Computed values

Formula; Symmetry; Functional; Result
Fe2Ga; P6222; r2SCAN; magnetization M 1.67 μB per atom
Os4ZnAl6Si; P21; an optimally tuned hybrid with spin-orbit coupling; theoretical VBM–CBM gap 0.83 eV